Computed values

Q: What does HSE06 on r2SCAN geometries give for a Zn atom (with a share of the trapped electrons; neighbours O at 1.93, 2.01 and 2.04 Å; nearest metal Zn at 2.47 Å; 2.51 Å from the defect) at interstitial H (charge -1; as a hydroxyl; nearest metals Ga at 2.3 Å, Zn at 2.4 Å, Zn at 2.5 Å, Ga at 2.6 Å and In at 2.8 Å) in amorphous In-Ga-Zn oxide (In:Ga:Zn = 1:1:2) (remark: such values missed their lab check; a learned potential made the glass; metals trap two of the electrons, and in HSE06 such forms are almost never as stable as charge +1; includes a lasting rearrangement of the glass; the sign means little, as η is near 1)?
A: The ⁶⁷Zn quadrupolar coupling constant C_Q is -21.8 MHz and the electric field gradient asymmetry parameter is 0.91.

Task: estimate the DFT (r2SCAN) result for a Zn atom (bonded to 4 O; 2.41 Å from the defect) at interstitial H (charge +1; as a hydroxyl; nearest metals Zn at 2.1 Å, Zn at 2.4 Å, In at 2.6 Å, In at 2.7 Å and Zn at 2.7 Å) in amorphous In-Zn oxide (In:Zn = 1:3) (remark: such values missed their lab check; a learned potential made the glass; includes a lasting rearrangement of the glass).
Answer: ⁶⁷Zn quadrupolar coupling constant C_Q 14.1 MHz and electric field gradient asymmetry parameter 0.75

Q: What does LAK on r2SCAN geometries give for a Zn atom (bonded to 4 O; 2.53 Å from the defect) at interstitial H (charge -1; as H on metal; nearest metals Ga at 1.8 Å, In at 1.8 Å, Zn at 2.5 Å, In at 2.8 Å and Ga at 2.8 Å) in amorphous In-Ga-Zn oxide (In:Ga:Zn = 4:2:3) (remark: such values missed their lab check; a learned potential made the glass; usually not the lowest form at this charge)?
A: The ⁶⁷Zn quadrupolar coupling constant C_Q is -40.8 MHz.

Task: estimate the HSE06 on r2SCAN geometries result for a Zn atom (bonded to 4 O at 1.91 to 2.00 Å) in amorphous In-Ga-Zn oxide (In:Ga:Zn = 2:1:2) (defect-free, quenched sample 1) (remark: such values missed their lab check; a learned potential made the glass).
Answer: ⁶⁷Zn quadrupolar coupling constant C_Q -18.8 MHz